[vdW-DF3-opt2] WNbSi in Fmmm: formation enthalpy = -0.34 eV atom⁻¹
[r²SCAN] GaBNSb in Pmc2_1: formation enthalpy = -0.03 eV atom⁻¹
[PET-OMAD-S (machine-learned potential)] AlB2-type YB2: formation enthalpy = -0.63 eV atom⁻¹
[RPA@r2SCAN] PtNb in P4/mmm: formation enthalpy = -0.69 eV atom⁻¹
[r²SCAN] Ta6Zr3BC2 in C2/m: formation enthalpy = -0.42 eV atom⁻¹
[PBEsol] MoNb2O8 in Cm: formation enthalpy = -2.43 eV atom⁻¹
[r²SCAN] La6Cu3Ni in Amm2: formation enthalpy = -0.10 eV atom⁻¹
[r²SCAN] AlTi in Pnma: formation enthalpy = -0.43 eV atom⁻¹ [expt.: AlTi (P4/mmm): formation enthalpy -75 kJ/mol]
[WC] AuScMg2 in P4mm (remark: doubtful: it includes the strain energy of another functional's geometry): formation enthalpy = -0.42 eV atom⁻¹
[SevenNet-0 (machine-learned potential)] LaRb3I6 in C2/m: formation enthalpy = -1.66 eV atom⁻¹
[LDA] WMo2TaN4 in Amm2 (remark: doubtful: it includes the strain energy of another functional's geometry): formation enthalpy = -0.90 eV atom⁻¹
[WC] Pb3Sn3Si4Ge2 in Cm (remark: doubtful: it includes the strain energy of another functional's geometry): formation enthalpy = 0.22 eV atom⁻¹